First-principles data

Task: estimate the PBEsol result for the (100) surface plane of orthorhombic AlAgO2 (10.7 Å film).
Answer: surface energy per unit area 1.16 J/m²